Simulation summary

r²SCAN gives the (100) surface plane of BaIr4Sb12 in Im-3 a surface energy of 0.57 J/m2.
GGA-PBEsol predicts that the (20-21) surface plane of TaNi2Be in P63/mmc (NM calculation) has a surface energy of 2.91 J/m2.
r²SCAN+rVV10 gives the (11-8) surface plane of AgHgCdTe3 in C2/m a surface energy of 0.28 J/m2.
r²SCAN+rVV10 predicts that the (0001) surface plane of LiGe10MoTe8Se4 in P3m1 (remark: may be polar) has a surface energy of 0.34 J/m2.
r²SCAN gives the (0001) surface plane of Li2Ni2Ga2Ge in R3m (NM calculation) a surface energy of 0.57 J/m2.
r²SCAN gives the (20-1) surface of Mg3Ni2 in P21/m (no spin) a surface energy of 1.08 J/m2.
r²SCAN+rVV10 gives the (103) surface plane of Pd2CuAg in P4/mmm a surface energy of 1.77 J/m2.
r²SCAN+rVV10 gives the (10-1) surface of La3GeTe2 in C2/m a surface energy of 0.68 J/m2.
r²SCAN+rVV10 gives the (130) surface plane of La4Te3S3 in Pmc21 a surface energy of 0.72 J/m2.
r²SCAN predicts that the (021) surface plane of UHf23CO23N16 in Pm has a surface energy of 1.22 J/m2.
r²SCAN gives the (100) surface of CeY3N4 in Pm-3m a surface energy of 1.04 J/m2.
r²SCAN+rVV10 gives the (001) surface of Ta11Pd20Hg8 in Cm a surface energy of 0.52 J/m2.
r²SCAN gives the (31-1) surface of Ba3Cd4O7 in C2/m a surface energy of 0.75 J/m2.
r²SCAN predicts that the (001) surface plane of Nd9Pt26B10 in I4/mmm has a surface energy of 1.30 J/m2.
r²SCAN predicts that the (11-23) surface of HfTiCu in P63/mmc has a surface energy of 1.93 J/m2.
r²SCAN predicts that the (01-12) surface plane of AcB2C in R-3m has a surface energy of 0.92 J/m2.